First-principles data

## Cu3SrSe3 [R-3, rhombohedral]
r²SCAN results
lowest energy change on exchanging the positions of two dissimilar atoms: 2.16 eV

## Co7Hf4Ge6 [Im-3m, cubic]
r²SCAN results
lowest energy change on exchanging the positions of two dissimilar atoms: 2.39 eV

## L12 Pd3V
r²SCAN results
lowest energy change on exchanging the positions of two dissimilar atoms: 0.65 eV

## MgTi3N [Pm-3m]
r²SCAN results
lowest energy change on exchanging the positions of two dissimilar atoms: 0.90 eV

## BaPd2Bi2 [P21/m]
r2SCAN+rVV10 results
remark: another defect is cheaper
lowest energy change on exchanging the positions of two dissimilar atoms: 1.74 eV

## Ni17Ca5Ge8 [Amm2, orthorhombic]
r²SCAN results
lowest energy change on exchanging the positions of two dissimilar atoms: 1.22 eV

## Pd4Fe3 [C2/m, monoclinic]
r²SCAN results
lowest energy change on exchanging the positions of two dissimilar atoms: 0.01 eV

## Co3Fe2Mn [P4/mmm, tetragonal]
r²SCAN results
lowest energy change on exchanging the positions of two dissimilar atoms: -0.03 eV

## ordered FeGa0.25Al0.75 [Pmmm, orthorhombic]
r²SCAN results
lowest energy change on exchanging the positions of two dissimilar atoms: 0.01 eV

## Sn3Fe2Mn [Cmmm, orthorhombic]
r²SCAN results
lowest energy change on exchanging the positions of two dissimilar atoms: 0.14 eV

## Ga2Pd6La3 [Im-3m, cubic]
r²SCAN results
remark: another defect is cheaper
lowest energy change on exchanging the positions of two dissimilar atoms: 0.90 eV

## Mn3Ni12Cu [P4/mmm]
r²SCAN results
lowest energy change on exchanging the positions of two dissimilar atoms: -0.10 eV

## In2CaAs2 [P63/mmc, hexagonal], elements: metals
r²SCAN results
lowest energy change on exchanging the positions of two dissimilar atoms: 1.98 eV

## β-SrSi2 [I41/amd]
r²SCAN results
lowest energy change on exchanging the positions of two dissimilar atoms: 3.93 eV

## MgAg2GeS4 [I-4, tetragonal], elements: metals
r²SCAN results
lowest energy change on exchanging the positions of two dissimilar atoms: 0.36 eV

## ThFe5 [P6/mmm]
r²SCAN results
remark: another defect is cheaper
lowest energy change on exchanging the positions of two dissimilar atoms: 3.46 eV

## Zn2Sc [P6/mmm, hexagonal], elements: metals
r²SCAN results
lowest energy change on exchanging the positions of two dissimilar atoms: 2.31 eV

## Zn2CaN2 [P-3m1, trigonal], elements: metals
r²SCAN results
lowest energy change on exchanging the positions of two dissimilar atoms: 3.09 eV

## CuY2Se [Cmcm, orthorhombic]
r²SCAN results
remark: another defect is cheaper
lowest energy change on exchanging the positions of two dissimilar atoms: 3.47 eV

## SrCu5P3 [Cmcm]
r²SCAN results
remark: another defect is cheaper
lowest energy change on exchanging the positions of two dissimilar atoms: 3.72 eV

## Al5CoGd [P4/mmm, tetragonal]
r²SCAN results
lowest energy change on exchanging the positions of two dissimilar atoms: 2.92 eV

## Ga2CoFe5 [P-4m2, tetragonal], elements: metals
r²SCAN results
lowest energy change on exchanging the positions of two dissimilar atoms: -0.11 eV

## WGe [P213]
r²SCAN results
lowest energy change on exchanging the positions of two dissimilar atoms: 2.11 eV

## Mg2Sr2P3 [C2/m, monoclinic], elements: metals
r²SCAN results
lowest energy change on exchanging the positions of two dissimilar atoms: 2.52 eV